DFT results

| Crystal | Space group | Case | Functional | Result | experimental value |
|---|---|---|---|---|---|
| tetragonal Hf2MgCaP4 | P4/mmm | neutral Ca_i defect, 32-atom cell | PBE | density of electronic states g(E) within roughly 0.4 eV on either side of the Fermi level 0.197 states/eV per atom | - |
| zinc-blende InP | F-43m | As substituting for P, 1 in 16 | r2SCAN | calculated largest energy gap near the Fermi level 0.964 eV; calculated HOMO-LUMO energy gap ΔE<sub>HL</sub> 0.964 eV | undoped InP (cubic (-43m), F-43m): band gap 1.35 eV |